{"compound": "BP", "space_group": "F-43m", "system": "in tension along [111], other stresses relaxed", "method": "DFT-r2SCAN", "volume change at 15% tensile strain [%]": 13.7, "volume change at 17.5% tensile strain [%]": 16.1}
{"compound": "TiB2", "space_group": "P6/mmm", "system": "AlB2 structure, under uniaxial tensile stress along [0001]", "method": "DFT-r2SCAN", "remark": "past the first instability in r2SCAN", "volume change at 27.5% tensile strain [%]": 22.6, "volume change at 30% tensile strain [%]": 24.7, "volume change at 32.5% tensile strain [%]": 26.9, "volume change at 35% tensile strain [%]": 29.1, "volume change at 37.5% tensile strain [%]": 31.1, "volume change at 40% tensile strain [%]": 33.1}